Simulation summary

Formula & Space group & Case & Functional & Remark & Result \\
\hline
α-Al2O3 & - & Ta incorporated on the Al sublattice, +2 charge state, 1 × 10²⁰ defects per cm³, excluding scattering by free carriers, isotropic average & PBEsol (partly with r2SCAN force constants) + T-matrix and Boltzmann transport & the same calculation in r2SCAN missed its lab check on dopants that give free carriers; the defect's scattering is probably a little low; may not be converged in the phonon mesh & lattice contribution to thermal conductivity at 300 K including boundary scattering with Lb = 20 nm 10.1 W/m·K; lattice contribution to thermal conductivity at 300 K including boundary scattering with Lb = 100 nm 14.8 W/m·K; lattice contribution to thermal conductivity at 300 K including boundary scattering with Lb = 1000 nm 20.0 W/m·K \\
ZnInGaO4 & R3m & Pt on In's site, ordered model, charge +1, no free-carrier scattering, 1e20 defects/cm³, averaged over directions & r2SCAN + T-matrix and Boltzmann transport & this method missed its lab check on dopants that give free carriers; the defect's scattering is probably a little low; the real, disordered material conducts heat much less well & lattice thermal conductivity κL at 300 K including only the force-constant perturbation of the defect 22.8 W/m·K \\
zinc blende SiC & - & Se incorporated on the C sublattice, 1 × 10²⁰ cm⁻³ defects in the +1 charge state, 1 unpaired electron each, excluding scattering by free carriers & HSE06 (partly with r2SCAN force constants) + T-matrix and Boltzmann transport & the same calculation in r2SCAN missed its lab check on dopants that give free carriers; the defect's scattering is probably a little low; leaves out scattering by the defect's spin or reorientation; may not be converged in the phonon mesh & lattice thermal conductivity κL at 300 K including only the force-constant perturbation of the defect 352 W/m·K \\
cubic BAs & F-43m & H on As's site, neutral, H relaxed off the site & r2SCAN + T-matrix and Boltzmann transport & this method missed its lab check & phonon thermal conductivity at 300 K and a defect density of 1 × 10¹⁷ cm⁻³ 1400 W/m·K; lattice thermal conductivity at 300 K for a defect concentration of 1 × 10¹⁸ cm⁻³ 1080 W/m·K; phonon thermal conductivity at 300 K and a defect density of 1 × 10¹⁹ cm⁻³ 386 W/m·K; phonon thermal conductivity at 300 K and a defect density of 1 × 10²⁰ cm⁻³ 101 W/m·K \\
wurtzite AlN & P63mc & Cd on Al's site, charge -1, no free-carrier scattering, 1e20 defects/cm³, averaged over directions & HSE06 (partly with r2SCAN force constants) + T-matrix and Boltzmann transport & the same calculation in r2SCAN missed its lab check on dopants that give free carriers; from a small supercell, whose images affect the defect strongly & κ_lat at 300 K with the defects modeled as pure mass disorder 144 W/m·K \\
bixbyite In2O3 & Ia-3 & Mg at an interstitial site, q = +2, defect density 1×10²⁰ cm⁻³, without phonon-carrier scattering & PBEsol (partly with r2SCAN force constants) + T-matrix and Boltzmann transport & the same calculation in r2SCAN missed its lab check on dopants that give free carriers; the defect's scattering is probably a little low & lattice thermal conductivity κL at 300 K with the defect modeled as a massless force-constant perturbation 11.0 W/m·K \\
zinc blende AlP & - & F incorporated on the P sublattice, charge state +2, off-center F, free-carrier scattering neglected & HSE06 (partly with r2SCAN force constants) + T-matrix and Boltzmann transport & the same calculation in r2SCAN missed its lab check on dopants that give free carriers; the defect's scattering is probably a little low & phonon thermal conductivity at 300 K and a defect density of 1 × 10¹⁷ cm⁻³ 105 W/m·K; lattice thermal conductivity at 300 K for a defect concentration of 1 × 10¹⁸ cm⁻³ 102 W/m·K; phonon thermal conductivity at 300 K and a defect density of 1 × 10¹⁹ cm⁻³ 84.3 W/m·K; phonon thermal conductivity at 300 K and a defect density of 1 × 10²⁰ cm⁻³ 40.8 W/m·K; lattice part of the thermal conductivity at 300 K with 1 × 10²¹ defects per cm³ 14.2 W/m·K \\
wurtzite GaN & - & B incorporated on the N sublattice, charge state +4, off-site B (interstitial–vacancy-like), free-carrier scattering neglected, directionally averaged & r2SCAN + T-matrix and Boltzmann transport & this method missed its lab check on dopants that give free carriers; the defect's scattering is probably a little low; rough, as a distortion around the defect is nearly unstable & phonon thermal conductivity at 300 K and a defect density of 1 × 10¹⁷ cm⁻³ 237 W/m·K; lattice thermal conductivity at 300 K for a defect concentration of 1 × 10¹⁸ cm⁻³ 215 W/m·K; phonon thermal conductivity at 300 K and a defect density of 1 × 10¹⁹ cm⁻³ 137 W/m·K; phonon thermal conductivity at 300 K and a defect density of 1 × 10²⁰ cm⁻³ 52.1 W/m·K \\